First-principles data

We ran r2SCAN+rVV10 shifted to the HSE06 gap on C12H11Br2NO4 (space group P-1) and found that its n (λ = 589 nm, E nearly ⊥ bc) is 1.61, its 589 nm refractive index for polarization 6° off the c-axis is 1.79 and its index of refraction at 589 nm for light polarized almost perpendicular to the ac-plane is 1.92.
When LaCu3Te3 (space group R-3, #148) is calculated with r2SCAN+rVV10 shifted to the HSE06 gap, the ordinary refractive index at 589 nm is 4.53 and the refractive index nc at 589 nm is 4.94.
We ran r2SCAN shifted to the HSE06 gap on BaCuF4 (space group I4/mcm, #140) and found that its ordinary refractive index at 589 nm is 1.49 and its refractive index nc at 589 nm is 1.50.
When Ba2AuP (space group R3m) is calculated with r2SCAN+rVV10 shifted to the HSE06 gap, the ordinary refractive index at 589 nm is 3.26 and the refractive index nc at 589 nm is 4.48.
We ran r2SCAN+rVV10 shifted to the HSE06 gap on Ca8As5I (space group I-4, #82) and found that its ordinary refractive index at 589 nm is 3.25 and its refractive index nc at 589 nm is 3.29.
When RbPbSmBr6 (space group P-31c, #163) is calculated with r2SCAN+rVV10 shifted to the HSE06 gap, the ordinary refractive index at 589 nm is 1.93 and the refractive index nc at 589 nm is 1.88.
We ran r2SCAN shifted to the HSE06 gap with spin–orbit coupling on Pb2SCl2 (space group P-3m1, #164) and found that its ordinary refractive index at 589 nm is 3.03 and its refractive index nc at 589 nm is 2.79.
When Rb2Tl2PtO6 (space group C2/m) is calculated with r2SCAN shifted to the HSE06 gap, the refractive index along c* at a wavelength of 589 nm is 2.04, the n (E ∥ b, λ = 589 nm) is 2.47 and the refractive index along the a axis at 589 nm is 2.49.
When C16H24N2NiO10S2 (space group P-1, #2) is calculated with r2SCAN+rVV10 shifted to the HSE06 gap, the refractive index n at 39° from [010] (λ = 589 nm) is 1.54, the 589 nm refractive index for polarization 37° off the c-axis is 1.89 and the refractive index for 589 nm light polarised at an angle of 51° to the a-axis is 1.99.
We ran r2SCAN+rVV10 shifted to the HSE06 gap on MgHBr (space group Pbca, #61) and found that its refractive index along the a axis at 589 nm is 1.90, its n (E ∥ b, λ = 589 nm) is 1.89 and its refractive index nc at 589 nm is 1.88.
When C32H22O2 (space group P-1, #2) is calculated with r2SCAN+rVV10 shifted to the HSE06 gap, the refractive index for 589 nm light polarised at an angle of 12° to the a-axis is 1.78, the refractive index n at 33° from [010] (λ = 589 nm) is 2.30 and the 589 nm refractive index for polarization 26° off the c-axis is 3.16.
We ran r2SCAN+rVV10 shifted to the HSE06 gap on Ca3BrCl5 (space group Cmmm, #65) and found that its refractive index along the a axis at 589 nm is 1.68, its n (E ∥ b, λ = 589 nm) is 1.69 and its refractive index nc at 589 nm is 1.71.